Computed values

formula	space group	system	method	remark	result
In-Zn-O in the amorphous phase (In:Zn at. ratio 1:2)	-	Zn atom (bonded to 4 O at 1.92 to 2.03 Å), defect-free, melt-quenched sample 2	r2SCAN	such values missed their lab check; a learned potential made the glass; the sign means little, as η is near 1	⁶⁷Zn quadrupole coupling constant (C_Q) 12.7 MHz; asymmetry η_Q of the quadrupole coupling tensor 0.96
substitutional nitrogen impurity (N_O) in amorphous In-Ga-Zn-O of composition In:Ga:Zn = 3:2:1	-	in place of an O atom that was bonded to two Ga (1.85, 1.97 Å) and two In (2.25, 2.63 Å)	HISS	a learned potential made the glass; not checked against measurements, and a related check on crystals missed; a single hole may be bound too weakly; one site in one model	E_CBM - E(+1/0) 1.84 eV; E(+1/0) - E_VBM 1.59 eV
C	Fd-3m	Na interstitial at the (111) CTB, net charge +1 e	PBEsol on r2SCAN geometries	not checked against measurements	minimum segregation energy over the fault sites (E_seg < 0 when bound) -2.993 eV
elementary step CH3CH(CH3)NC(CH3)NC(CH2)CH3* + * → CH3CH(CH2)NC(CH3)NC(CH2)CH3* + H* on Cu(111)	-	-	RPBE//rev-vdW-DF2	-	reaction barrier measured from the adsorbed reactant 1.62 eV
Zn_i in CDO (SiCOH), CH3/Si = 2/3	-	charge state 0, averaged over the lowest-energy site in each cell	r2SCAN	not checked against measurements; the glass is a bond-switching model	solution energy with respect to elemental bulk Zn 1.42 eV; dissolution energy with respect to a free Zn atom -0.06 eV
neutral H atom interacting with a neutral S atom in vacuum	-	lowest-lying state found, central collision (b = 0), energy in the centre-of-mass frame	scalar-relativistic ωB97M-V	not checked against measurements	apsis of the collision at 1000 eV 0.1177 Å; apsis of the collision at 3000 eV 0.0543 Å
acetone adsorbed on α-cristobalite SiO2(101) with 4.9 single silanols per nm²	-	coverage 0.61 per nm², intact	r2SCAN+rVV10	-	shortest H···O hydrogen-bond distance (surface O-H donor) 1.77 Å; largest change in C-O bond length on adsorption 0.019 Å; largest C-C bond length change upon adsorption -0.015 Å
CH2CCCHCHCH adsorbed on Rh(211)	-	-	r2SCAN+rVV10//rev-vdW-DF2	the same calculation in rev-vdW-DF2 missed its lab check; the slab's lower magnetic state isn't used	formation energy relative to CH4(g) and H2(g) 5.59 eV